indium zinc oxide (amorphous, 1 In per 2 Zn), O atom (bonded to 2 In and 2 Zn; 1.99 Å from the defect) at interstitial H (charge -1; as a hydroxyl; nearest metals Zn at 2.5 Å, Zn at 2.6 Å, Zn at 2.6 Å, In at 2.7 Å and In at 2.7 Å) by r2SCAN meta-GGA (remark: such values missed their lab check; a learned potential made the glass; it may ionize in a larger cell; metals trap two of the electrons, and in HSE06 such forms are almost never as stable as charge +1; includes a lasting rearrangement of the glass) → ¹⁷O quadrupole coupling constant (C_Q) 2.58 MHz, electric field gradient asymmetry parameter 0.82